Calculated properties

We ran r2SCAN+rVV10 on a C atom (in a molecule with no bond to the surface; bonded to 3 H and C) of intact adsorbed BuOH on α-cristobalite SiO2(101) with 2.4 OSiMe3 and 2.4 OH per nm² (coverage 0.61 per nm²) (remark: one of several forms of this termination) and found that its C–H bond length is 1.09 angstrom, its length of the C–C bond is 1.52 angstrom and its height relative to the topmost heavy atom of the surface before adsorption is 1.3 angstrom.
When a C atom (bonded to 2 H, C and Al; C-C 1.54 Å, C-Al 1.97 Å; one of 2 alike) of intact adsorbed AlEt3 on β-Si3N4(0001) slab terminated by 6.0 OH and 6.0 NH per square nanometer of surface (0.67 nm⁻² coverage) is calculated with r2SCAN+rVV10 (remark: the surface is metastable, as it has a lower form), the C–H bond length is 1.10 angstrom and the height relative to the topmost heavy atom of the surface before adsorption is 2.4 angstrom.
We ran r2SCAN+rVV10 on a C atom (in a molecule with no bond to the surface; bonded to 3 H and C) of intact adsorbed HexSH on Si(100)-(2×1) with every dimer capped by one OH and one H, the OH groups aligned on one side of the row (0.85 nm⁻² coverage) (remark: the surface is metastable, as it has a lower form) and found that its C–H bond length is 1.09 angstrom, its length of the C–C bond is 1.52 angstrom and its height relative to the topmost heavy atom of the surface before adsorption is 2.7 angstrom.
When a C atom (bonded to 3 H and Ga; one of 2 alike) of intact adsorbed GaMe3 on bare monoclinic HfO2(001) (coverage 0.95 per nm²) is calculated with r2SCAN+rVV10 (remark: the surface is metastable, as it has a lower form), the C–H bond length is 1.09 angstrom, the C–Ga bond length is 1.95 angstrom and the height relative to the topmost heavy atom of the surface before adsorption is 2.7 angstrom.